Calculated properties

PtIrW<sub>2</sub> in P4/mmm, No. 123 | DFT-PBEsol | average volume per atom: 15 Å³ per atom
Ga<sub>5</sub>Ni<sub>2</sub>La in Immm, No. 71 | DFT (r2SCAN) | average volume per atom: 17 Å³ per atom
HfSn3S3Se5 in P3m1 | rVV10 | average volume per atom: 26 Å³ per atom
NiZrO3 in R-3 | r2SCAN+rVV10 | average volume per atom: 11 Å³ per atom
Zn<sub>2</sub>Ni<sub>6</sub>N in Fm-3m, No. 225 | rev-vdW-DF2 | average volume per atom: 11 Å³ per atom
C<sub>6</sub>N<sub>6</sub>O<sub>3</sub> in P6<sub>3</sub>/m, No. 176, at 4 GPa | r2SCAN+D3(BJ) | average volume per atom: 11 Å³ per atom
InAsO<sub>4</sub> in Cmcm, No. 63 | DFT (r2SCAN) | average volume per atom: 13 Å³ per atom
Al<sub>2</sub>Zn<sub>3</sub>O<sub>6</sub> in R3m, No. 160 | DFT-PBEsol | average volume per atom: 10 Å³ per atom
SrAuZn3 in Fmm2 | DFT-PBEsol | average volume per atom: 20 Å³ per atom
Zr6Al2GaC3 in C2/m, -3% biaxial strain in the (001) plane | DFT-PBEsol | average volume per atom: 16 Å³ per atom
ZnLi<sub>2</sub>GeTe<sub>2</sub>Se<sub>2</sub> in P1, No. 1 | DFT (r2SCAN) | average volume per atom: 27 Å³ per atom
Ni<sub>4</sub>ScSb in F-43m, No. 216 | r2SCAN+rVV10 | average volume per atom: 13 Å³ per atom
InAl<sub>3</sub>As<sub>4</sub> in P-43m, No. 215 | DFT (LDA) | average volume per atom: 24 Å³ per atom
Zr<sub>2</sub>BC in Amm2, No. 38 | PET-MAD-S 1.6 (machine-learned potential) | average volume per atom: 13 Å³ per atom
MgBePb2P4 in I-4 | PET-OMAD-S (machine-learned potential) | average volume per atom: 23 Å³ per atom
Sn3Te2I2 in C2/m | PET-OMAD-S (machine-learned potential) | average volume per atom: 36 Å³ per atom